When VSe2 [Pa-3] is calculated with r²SCAN+rVV10, the energy change from FM to the most stable non-FM ordering is 16 meV per magnetic atom.
We ran r²SCAN on Fe2PdAl3 [Pmmm] and found that its energy change from FM to the most stable non-FM ordering is -34 meV per magnetic atom.
We ran r²SCAN+rVV10 on K₇Mg₃Os₂Ta₂O₁₂F₉ [P4/nmm, tetragonal] and found that its energy change from FM to the most stable non-FM ordering is -173 meV per magnetic atom.
When NdVSbO [P4/nmm, tetragonal] is calculated with r²SCAN (remark: 4f moments left out), the energy change from FM to the most stable non-FM ordering is -115 meV per magnetic atom.
We ran r²SCAN+U on NiV₂O₅ [P1̄, triclinic] and found that its energy change from FM to the most stable non-FM ordering is -6 meV per magnetic atom.
When TlRuO₃ [R3̄, rhombohedral] is calculated with r²SCAN, the energy change from FM to the most stable non-FM ordering is -253 meV per magnetic atom.
When Ce6Fe2Ga [C2/m] is calculated with r²SCAN (remark: the magnetic order is undecided), the energy change from FM to the most stable non-FM ordering is 0.0 meV per magnetic atom.
We ran r²SCAN+rVV10 on NiMo₆Te₆ [C2/m, monoclinic] and found that its energy change from FM to the most stable non-FM ordering is -18 meV per magnetic atom.
We ran r²SCAN on Mn₃CSb [R3̄m, rhombohedral] and found that its energy change from FM to the most stable non-FM ordering is -185 meV per magnetic atom.
When Ba₃Mn₃O₇ [Cc, monoclinic] is calculated with r²SCAN, the energy change from FM to the most stable non-FM ordering is -115 meV per magnetic atom.
We ran r²SCAN on Nb₃Mn₃ZnSi₂ [P6̄, hexagonal] and found that its energy change from FM to the most stable non-FM ordering is 47 meV per magnetic atom.
We ran r²SCAN on CoPd5Pb2Bi2Se4 [C2] and found that its energy change from FM to the most stable non-FM ordering is 5 meV per magnetic atom.
We ran r²SCAN+U on Ni2WO5 [P-1] and found that its energy change from FM to the most stable non-FM ordering is -30 meV per magnetic atom.
When Cu₇PdO₆ [C2/m, monoclinic] is calculated with r²SCAN+U, the energy change from FM to the most stable non-FM ordering is -19 meV per magnetic atom.
When BaCuO₂ [Pnma, orthorhombic] is calculated with r²SCAN+U, the energy change from FM to the most stable non-FM ordering is -3 meV per magnetic atom.
We ran r²SCAN+U+rVV10 on CuCoAsO₅ [P1̄, triclinic] and found that its energy change from FM to the most stable non-FM ordering is -14 meV per magnetic atom.
We ran r²SCAN+U on FeRu(BO₃)₂ [R3̄, rhombohedral] and found that its energy change from FM to the most stable non-FM ordering is 3 meV per magnetic atom.
When Co₃O₂F₄ [P4₂/mnm, tetragonal] is calculated with r²SCAN, the energy change from FM to the most stable non-FM ordering is -92 meV per magnetic atom.
We ran r²SCAN on NaLiCuOF₂ [P1̄, triclinic] and found that its energy change from FM to the most stable non-FM ordering is -53 meV per magnetic atom.
When Ni₂HfO₅ [Pbam, orthorhombic] is calculated with r²SCAN+U, the energy change from FM to the most stable non-FM ordering is -2 meV per magnetic atom.
We ran r²SCAN+U on V2O3 [P-1] and found that its energy change from FM to the most stable non-FM ordering is -13 meV per magnetic atom.
When YCr [Pm-3m] is calculated with r²SCAN, the energy change from FM to the most stable non-FM ordering is -379 meV per magnetic atom.
When MnFeSe₂I [C2/m, monoclinic] is calculated with r²SCAN+rVV10, the energy change from FM to the most stable non-FM ordering is -241 meV per magnetic atom.
When Co₂Al₂S₅ [Pm, monoclinic] is calculated with r²SCAN+rVV10, the energy change from FM to the most stable non-FM ordering is -180 meV per magnetic atom.
When NiPd₁₁Tl₄H₃ [Pmmm, orthorhombic] is calculated with r²SCAN (remark: the magnetic order is undecided), the energy change from FM to the most stable non-FM ordering is 1 meV per magnetic atom.
When MoPO₄ [P1̄, triclinic] is calculated with r²SCAN+U, the energy change from FM to the most stable non-FM ordering is -87 meV per magnetic atom.
When CdNiO2 [R-3m] is calculated with r²SCAN+U, the energy change from FM to the most stable non-FM ordering is -5 meV per magnetic atom.
When LiNiO₂ [I4₁/amd, tetragonal] is calculated with r²SCAN+U, the energy change from FM to the most stable non-FM ordering is -6.9 meV per magnetic atom.
When Cu₄AuPO₄ [P1̄, triclinic] is calculated with r²SCAN+rVV10, the energy change from FM to the most stable non-FM ordering is -11 meV per magnetic atom.
When Mn₃Ga₂Si₄ [Cmcm, orthorhombic] is calculated with r²SCAN, the energy change from FM to the most stable non-FM ordering is -70 meV per magnetic atom.
When Nd₂CoMnO₆ [P2₁/c, monoclinic] is calculated with r²SCAN+U (remark: 4f moments left out), the energy change from FM to the most stable non-FM ordering is 14 meV per magnetic atom.
When Co₄Fe₈V₃O₁₈(PO₄)₃ [C2, monoclinic] is calculated with r²SCAN+U, the energy change from FM to the most stable non-FM ordering is -70 meV per magnetic atom.